DFT results

Task: estimate the PBEsol on r²SCAN+rVV10 geometries result for the Pt(111)/wz-Al<sub>0.67</sub>Sc<sub>0.33</sub>N(0001)/Pt(111) heterostructure under short-circuit conditions (8 cation planes thick, ordered alloy with zigzag chains of the rarer cation, fcc Pt strained to fit the film, single domain, with 1 N added for each outermost cation at its top interface) (remark: not checked against measurements; an interface reacted).
Answer: difference between the polarities in the two interfaces' mean electron barrier (polarized up minus down) -0.39 eV and energy difference between the polarities (polarized up minus down) -1.26 J/m²

Task: estimate the r²SCAN+rVV10 result for a shorted metal-ferroelectric-metal structure of Pca2_1 Hf<sub>0.5</sub>Zr<sub>0.5</sub>O<sub>2</sub>(001) with Mo(110) as top and bottom electrodes (8 cation planes thick, ordered alloy, bcc Mo strained to fit the film, abrupt single-domain model, polarization counted from cubic fluorite, with 1 O added for each outermost cation at its top interface) (remark: not checked against measurements).
Answer: difference between the polarities in the two interfaces' mean electron barrier (polarized up minus down) -0.11 eV, energy difference between the polarities (polarized up minus down) -0.36 J/m² and voltage on the top electrode that makes both polarities equally stable (to first order) 0.35 V